Calculated properties

Within rev-vdW-DF2, SiH(a) → H(a) + Si(a) on the Mo(110) surface predosed with bromine to a coverage of 6.2 atoms/nm² (supercell area of 1.12 nm²) (remark: not checked against measurements) is found to have a reaction energy relative to isolated adsorbed species, without coadsorbate interactions of -0.11 eV.

Within r²SCAN+rVV10//rev-vdW-DF2, the reaction Ru(C6H6)* → Ru(cyclo[CCHCHCHCHCH])* + H* on Ru(10-15) (remark: this method puts whole depositions too far uphill) is found to have a reaction energy relative to isolated adsorbed species, without coadsorbate interactions of -0.07 eV.